Calculated properties

According to HSE06, Mg6ZnSi (space group Pm-3) has a volume of 20.0 Å³ per atom.

At the SOGGA level, CdHg2S3 (space group Cc) (remark: doubtful: it includes the strain energy of another functional's geometry) shows a formation energy of -0.30 eV per atom.

At the r²SCAN+rVV10+SOC level, Ta3Mn3Ir3Al2Tl (space group Imm2) ((001)-plane biaxial strain: -2.25%) shows a volume of 14.2 Å³ per atom.

According to PET-OMat-S (machine-learned potential), Ag2InSnSb2 (space group R3m) (ε_[0001] = -1.5%, uniaxial) has a volume of 26.4 Å³ per atom.